DFT results

Q: What does HSEsol give for a neutral Ga-on-Sn antisite in Mg5GaSn (P4/mmm) (28-atom cell)?
A: The density of states within about 0.4 eV of the Fermi level is 0.253 states/eV per atom.

Q: What does DFT (PBEsol) give for Sc substituting for Hf (next to 2 Au, 6 Hf and 5 Zn) in Hf4AuZn3 (Pmm2) (1 in 16)?
A: The density of states within about 0.4 eV of the Fermi level is 0.880 states/eV per atom.

Q: What does rVV10 give for substitutional vanadium on the tungsten site (site 2 of 2) in trigonal ordered Ta0.5Nb0.5WSe4 (P3m1, trigonal) (1 in 8)?
A: The density of states within about 0.4 eV of the Fermi level is 0.494 states/eV per atom.

Task: estimate the DFT (r2SCAN) result for trigonal GaIn5Te4Se2 (P3m1, trigonal).
Answer: density of states within about 0.4 eV of the Fermi level 0.408 states/eV per atom

Task: estimate the hybrid DFT (HSE06) result for Y3Fe7Si2 (C2/m).
Answer: density of states within about 0.4 eV of the Fermi level 0.332 states/eV per atom, spin polarisation near the Fermi level -11.84 % and largest spin moment on one atom 2.912 μB

Task: estimate the SOGGA result for a Sb_Si center in cubic NiIrSi (F-43m, cubic) (1 in 8).
Answer: density of states within about 0.4 eV of the Fermi level 0.397 states/eV per atom

Task: estimate the r2SCAN+D3(BJ) result for triclinic SnNbS2Se2 (P-1, triclinic).
Answer: density of states within about 0.4 eV of the Fermi level 0.363 states/eV per atom

Q: What does DFT (r2SCAN) give for monoclinic Ni3FeP2 (C2/c, monoclinic)?
A: The density of states within about 0.4 eV of the Fermi level is 0.425 states/eV per atom.

Q: What does DFT (PBEsol) give for a Mo_Co^{×} center (site 1 of 3) in monoclinic Co4MoTa (C2/m, monoclinic) (36-atom cell) (remark: doubtful: it relaxed to a cell whose proportions differ from the given one's by over 8%)?
A: The density of states within about 0.4 eV of the Fermi level is 1.341 states/eV per atom, the net spin moment of the cell is 0.001 μB and the largest spin moment on one atom is 0.000 μB.

Task: estimate the PBEsol+U result for a V_Ba^{×} center (site 2 of 2) in tetragonal SnFe2Ba3O9 (P4/mmm, tetragonal) (30-atom cell).
Answer: density of states within about 0.4 eV of the Fermi level 0.552 states/eV per atom, spin polarisation near the Fermi level -12.23 %, net spin moment of the cell 19.2 μB and largest spin moment on one atom 3.960 μB

Q: What does DFT (PBEsol) give for tetragonal SnPt5P (P4/mmm, tetragonal)?
A: The density of states within about 0.4 eV of the Fermi level is 0.369 states/eV per atom.

Task: estimate the DFT-LDA result for a Co_Pt center in tetragonal PtPdGe (I-4m2, tetragonal) (25% Co).
Answer: density of states within about 0.4 eV of the Fermi level 0.392 states/eV per atom